DFT results

## Al2 Au3 Ni1 Zr2 (P3m1), Ti_{Zr} defect (next to 6 Al, 7 Au and 1 Ni), Ti doping level: 25%
HSE03 results
density of states within about 0.4 eV of the Fermi level: 0.413 states/eV per atom

## Co5 Ni4 Rh1 (P1)
PBEsol results
density of states within about 0.4 eV of the Fermi level: 1.225 states/eV per atom
spin polarisation near the Fermi level: -50.27 %
largest spin moment on one atom: 1.737 μB

## Al2 Co4 Sc1 Zr1 (P4/mmm)
PBEsol results
density of states within about 0.4 eV of the Fermi level: 0.616 states/eV per atom
spin polarisation near the Fermi level: 10.48 %
shear modulus (Hill average): 65.41 GPa
Young's modulus (Hill average): 172.3 GPa
highest zone-centre vibration of the computed cell: 349.0 cm⁻¹
largest spin moment on one atom: 0.323 μB

## ordered W0.5Mo2.5Al (P-4m2), Ti_{W} defect, 1 of 4 replaced
HSE06 results
density of states within about 0.4 eV of the Fermi level: 0.324 states/eV per atom